Simulation summary

HSE06 predicts that SrS₂(010) surface (space group C2/c, monoclinic) (d_slab = 6.7 Å) has a surface energy of 0.75 J/m2. optB88-vdW predicts that VHf₂C₃(001) surface (space group I4/mmm, tetragonal) (d_slab = 13.3 Å) (remark: doubtful: it includes the strain energy of another functional's geometry) has a surface energy of 1.80 J/m2. mBEEF gives AgKF₅(100) surface (space group C2/m, monoclinic) (d_slab = 8.5 Å) (remark: doubtful: it includes the strain energy of another functional's geometry) a surface energy of 0.16 J/m2. PBEsol predicts that Ag₂Ca₃(101) surface (space group P4/mbm, tetragonal) (d_slab = 11.4 Å) has a surface energy of 0.77 J/m2. r2SCAN gives the (10-10) surface of K2NaBi (space group P63/mmc) (4.9 Å film) a surface energy of 0.29 J/m2. HSE06 gives CaBa(001) surface (space group P4/nmm, tetragonal) (d_slab = 9.0 Å) (remark: doubtful: it includes the strain energy of another functional's geometry) a surface energy of 0.29 J/m2. HSE06 gives the (100) surface of Zn2NBr (space group Pna21) (15.5 Å film) (remark: doubtful: it includes the strain energy of another functional's geometry) a surface energy of 0.64 J/m2. PET-OMAD-S (machine-learned potential) gives the (100) surface of YPd2Ga (space group Pnma) (10.9 Å film) a surface energy of 1.53 J/m2. LDA gives the (100) surface of YSc4N5 (space group I4/m) (3.6 Å film) (remark: doubtful: it includes the strain energy of another functional's geometry) a surface energy of 1.85 J/m2. PET-OMat-S (machine-learned potential) gives AlB₂N₂P(100) surface (space group I4̄m2, tetragonal) (d_slab = 5.9 Å) (remark: doubtful: the cells may differ in a second way, such as a distortion that only some of them made, so their differences needn't come from the stated change) a surface energy of 0.84 J/m2. MACE-MPA-0 (machine-learned potential) predicts that the (001) surface of scheelite-type CsTcO4 (space group I41/a) (7.0 Å film) has a surface energy of 0.18 J/m2. HSE06 gives RhCr(100) surface (space group Cmmm, orthorhombic) (d_slab = 5.7 Å) (remark: doubtful: it includes the strain energy of another functional's geometry) a surface energy of 2.85 J/m2. vdW-DF-cx gives Ni₂MgCa₂(100) surface (space group Immm, orthorhombic) (d_slab = 12.4 Å) (remark: doubtful: it includes the strain energy of another functional's geometry) a surface energy of 1.08 J/m2. SCAN+rVV10 predicts that Ti₅Sb(010) surface (space group Cmmm, orthorhombic) (d_slab = 6.5 Å) (remark: doubtful: it includes the strain energy of another functional's geometry) has a surface energy of 2.39 J/m2. r2SCAN+SOC predicts that the (100) surface of Cu2InAlS2Se2 (space group C2) (8.3 Å film) (remark: doubtful: it includes the strain energy of another functional's geometry) has a surface energy of 0.97 J/m2. PBEsol gives the (100) surface of PbO2 (space group Pnma) (8.1 Å film) a surface energy of 0.55 J/m2. PET-OMat-S (machine-learned potential) predicts that Al₅Co₂Hf(100) surface (space group I4/mmm, tetragonal) (d_slab = 5.9 Å) has a surface energy of 1.91 J/m2. BLYP predicts that the (110) surface of HfRu2Ge (space group Fm-3m) (6.6 Å film) (remark: doubtful: it includes the strain energy of another functional's geometry) has a surface energy of 1.44 J/m2. TM predicts that the (010) surface of CsBeBr3 (space group Cmc21) (14.2 Å film) (remark: doubtful: it includes the strain energy of another functional's geometry) has a surface energy of 0.11 J/m2. BEEF-vdW gives Co₅V₂Ta(100) surface (space group I4/mmm, tetragonal) (d_slab = 5.4 Å) (remark: doubtful: it includes the strain energy of another functional's geometry) a surface energy of 2.83 J/m2. optPBE-vdW predicts that the (100) surface of WRuNi2 (space group I4/mmm) (5.4 Å film) (remark: doubtful: it includes the strain energy of another functional's geometry) has a surface energy of 2.93 J/m2. PBEsol gives MoHfSb₄(010) surface (space group Cm, monoclinic) (d_slab = 7.2 Å) a surface energy of 1.34 J/m2. HSE06 predicts that BiScO₃(100) surface (space group Pnma, orthorhombic) (d_slab = 5.8 Å) has a surface energy of 0.77 J/m2. LDA gives ZrHf₃C₂N₂(010) surface (space group C2/m, monoclinic) (d_slab = 6.5 Å) (remark: doubtful: it includes the strain energy of another functional's geometry) a surface energy of 3.66 J/m2. r2SCAN predicts that Pt₂Ca₅(001) surface (space group C2/c, monoclinic) (d_slab = 11.2 Å) has a surface energy of 0.79 J/m2. optPBE-vdW predicts that Ga₂PdPtZr₂(112̄0) surface (space group P6̄m2, hexagonal) (d_slab = 8.9 Å) (remark: doubtful: it includes the strain energy of another functional's geometry) has a surface energy of 1.75 J/m2. r2SCAN gives ZnCu₂Au(100) surface (space group I4̄m2, tetragonal) (d_slab = 9.4 Å) a surface energy of 1.39 J/m2. LDA predicts that Cd₄MgSeTe₄(010) surface (space group Cm, monoclinic) (d_slab = 9.1 Å) (remark: doubtful: it includes the strain energy of another functional's geometry) has a surface energy of 0.42 J/m2. MACE-MPA-0 (machine-learned potential) predicts that Ti₂CaSrO₆(100) surface (space group I4̄2m, tetragonal) (d_slab = 8.1 Å) has a surface energy of 0.93 J/m2. r2SCAN gives Al₄Ni₃Ru₂Ti(110) surface (space group P4mm, tetragonal) (d_slab = 4.2 Å) a surface energy of 2.06 J/m2. HSE06 predicts that the (10-10) surface of Sc2Pd4ZnIn (space group R-3m) (3.9 Å film) (remark: doubtful: it includes the strain energy of another functional's geometry) has a surface energy of 1.40 J/m2. r2SCAN predicts that AgSrGe₃(100) surface (space group I4mm, tetragonal) (d_slab = 6.8 Å) has a surface energy of 0.60 J/m2.